First-principles data

MgInSnBi (P4mm, tetragonal) by r²SCAN+SOC (remark: doubtful: it includes the strain energy of another functional's geometry) -> formation energy 0.01 eV per atom
MgIn₂Bi (P4/mmm, tetragonal) by r²SCAN+SOC (remark: doubtful) -> density of states within about 0.4 eV of the Fermi level 0.417 states/eV per atom
W5Mo4, (100) film, about 9 Å thick, with Ru for the outermost W by HSEsol+SOC -> theoretical band gap 0.00 eV
FeAuSb4 (P21/c), (001) surface, 12.9 Å film by r²SCAN -> surface energy 0.57 J/m²
Mo2S3Se (Pmc21), neutral Se-on-S antisite (site 2 of 3), 24-atom cell by r²SCAN+D3(BJ) -> mean outward shift of the defect site's first shell of neighbours 0.020 Å, largest shift of a host atom 0.021 Å
Y₂HfP₃ (I4/mmm, tetragonal), (110) slab, 13.6 Å thick film by HSE03 -> density of states within about 0.2 eV of the Fermi level 0.241 states/eV per atom
AgRhF₄ (C2/c, monoclinic), neutral missing Ag atom, 24-atom supercell by HLE16 -> net spin moment of the cell 1 μB, largest spin moment on one atom 0.252 μB
Sr2AlNbO6 (Fm-3m), Sb substituting for Nb, 1 in 4 by DD-r²SCANH -> theoretical widest gap near the Fermi level 5.340 eV, theoretical gap between filled and empty levels 5.340 eV
Sc3Se, (001) film, about 8 Å thick, with In for the outermost Sc by r²SCAN -> work function 3.93 eV
Pb4ZnCdSn2Te8 (I4/mmm) by GGA-PBEsol -> formation energy -0.27 eV per atom
YGe₃ (Cmcm, orthorhombic) by r²SCAN -> volume 20.7 Å³ per atom
Ti₃WZn₂ (P4/mmm, tetragonal), Hg at the Zn position, site fraction 1/8 by LDA -> density of states within about 0.4 eV of the Fermi level 0.907 states/eV per atom
V2Pt3Se5Te5 (Cm), sheet, 1 layer by r²SCAN+rVV10 -> magnetic moment 0.14 μB per atom
WCl₃Br (C2/m, monoclinic), I at the Cl position (2-fold site), 16.7% I doping by CAM-B3LYP -> theoretical gap between filled and empty levels 3.794 eV
auricupride (AuCu₃), Be at the Cu position, site fraction 1/24 by PET-OMat-S (machine-learned potential) -> substitution energy 0.04 eV
HfScAl₃ (C2, monoclinic) by PET-OMat-S (machine-learned potential) -> shear modulus (Hill average) 55.71 GPa, Young's modulus (Hill average) 139.3 GPa, highest zone-centre vibration of the computed cell 373.8 cm⁻¹, Poisson's ratio (Hill average) 0.250, longitudinal speed of sound in a polycrystal 5.573 km/s, transverse speed of sound in a polycrystal 3.216 km/s